First-principles data

GGA-PBEsol gives Be$_3$CdS$_6$Zn$_2$ (P3m1) a lowest optical phonon at the zone centre (negative if imaginary) of 37.61 cm⁻¹, a mean electronic relative permittivity of 5.825, a mean lattice thermal conductivity at 300 K of 10.50 W/(m K), a lattice thermal conductivity across the c axis at 300 K of 13.88 W/(m K), a mean lattice thermal conductivity at 300 K with a single isotope of each element of 10.95 W/(m K) and a long-wavelength refractive index (mean over directions) of 2.413.

r²SCAN gives CaGeIn$_4$O$_8$ (R3m) a lowest optical phonon at the zone centre (negative if imaginary) of 92.62 cm⁻¹, a mean electronic relative permittivity of 4.620 and a long-wavelength refractive index (mean over directions) of 2.149.